Simulation summary

Crystal  Symmetry  Theory  Remark  Formation energy [eV/atom]  expt.
PoSe2  C2/m  PET-MAD-S 1.6+D3(BJ) (machine-learned potential)  -  -0.04  -
Ni₂Al₃  P6₃/mmc  PBEsol  -  -0.34  Ni2Al3 (P-3m1): formation enthalpy = -67.5 kcal/mol (298 K)
ScTa₃Nb₄  P4/mmm  PET-OMat-S (machine-learned potential)  -  0.09  -
Cs₄Au₃Ag  Pmm2  rev-vdW-DF2  doubtful: it includes the strain energy of another functional's geometry  -0.25  -
CaAsPN₄  Cc  optB88-vdW  doubtful: it includes the strain energy of another functional's geometry  -0.59  -
NbAu₂Ag  P4/mmm  r²SCAN+SOC  -  -0.14  -
Co₂Sn₃  P3̄m1  PBEsol  -  -0.06  -
monoclinic WP₂  -  SCAN  doubtful: it includes the strain energy of another functional's geometry  -0.33  -
Sr₂Cu₂TiSe₅  C2/m  r²SCAN  -  -1.35  -
ordered LaOCl₀.₅Br₀.₅  P4mm  MACE-MPA-0 (machine-learned potential)  -  -3.25  -
TiPdAl  P6̄2m  HSE06  -  -0.74  -
Cd5OSe4  I-4m2  r²SCAN+D3(BJ)  -  -0.78  -